Simulation summary

* Si2CGe (Cm), +1% uniaxial strain along [100]: DFT (PBE) DOS near E_F (about ±0.4 eV) 0.183 states/eV per atom, strain energy per atom 0.800 meV atom⁻¹, longitudinal stress in uniaxial tension (+) or compression (−) 1.693 GPa
* ZrTi7N4 (Cm), +2% biaxial strain in the (001) plane: DFT (PBEsol) DOS near E_F (about ±0.4 eV) 0.541 states/eV per atom, strain energy per atom 10.12 meV atom⁻¹, ⟨σ_∥⟩ (tension positive) 6.685 GPa
* TaTi3Se8 (P-3m1), +1.2% biaxial strain in the (0001) plane: DFT (PBE) DOS near E_F (about ±0.4 eV) 0.380 states/eV per atom
* MnFePtNi9 (No. 38): DFT-LDA DOS near E_F (about ±0.4 eV) 1.222 states/eV per atom, spin polarisation near the Fermi level -27.87 %, highest spin magnetic moment among all atomic sites 2.935 Bohr magnetons
* Ti7C2N5 (No. 12), C2/m ordering, 48% unlike pairs: optB88-vdW DOS near E_F (about ±0.4 eV) 0.354 states/eV per atom
* HfZr7N8 (No. 12), -2.25% biaxial strain parallel to (001): DFT (PBE) DOS near E_F (about ±0.4 eV) 0.298 states/eV per atom
* L10 MnPd, under +5.4% shear between [100] and [001]: DFT (PBE) (remark: doubtful: the run may have ended in a false, metastable or unconverged electronic or spin state) DOS near E_F (about ±0.4 eV) 0.477 states/eV per atom
* SnW2MoS8 (No. 156), -3% [11-20] uniaxial strain: LDA (VWN) DOS near E_F (about ±0.4 eV) 0.094 states/eV per atom